First-principles data

rev-vdW-DF2 gives the band of the O-H stretch of OH bonded to Si (3 modes per cell) at the reacting site after the step Hf-O-H* + ZrCl4 → Hf-O-ZrCl3* + HCl (earlier: HfCl4 binds at O-H and loses Cl as HCl, then H2O replaces the grafted group's Cl with OH, releasing HCl (three times)) on α-cristobalite SiO₂(101) with a single-silanol density of 4.9 nm⁻² (cell covering 1.6 square nanometres) (remark: not checked against measurements; the product may have lower forms) an infrared intensity (per cell, field normal to the surface) of 25 km/mol.
PBEsol gives the band of the umbrella of GeH3 bonded to Si (one mode per cell) at the reacting site after the step GeH4(g) → GeH3* + H* (at two neighbouring top atoms (bare Si and bare Si)) on Si(111) slab with H atoms on the remaining surface sites (cell covering 1.2 square nanometres) (remark: not checked against measurements; the product may have lower forms; rough, from few k-points) an infrared intensity (per cell, summed over both in-plane directions) of 0.4 km/mol.